Calculated properties

crystal & space group & case & theory & remark & result \\
\hline
Ca3Al2Si2 & Immm & (010) surface, 4.5 Å film & HSE06 & - & theoretical band gap 0.00 eV \\
orthorhombic Ti₂ZnGe₃ (010) surface & Amm2, no. 38 & slab thickness = 5.5 Å & r2SCAN & doubtful: the cells may differ in a second way, such as a distortion that only some of them made, so their differences needn't come from the stated change & surface energy 1.93 J/m2 \\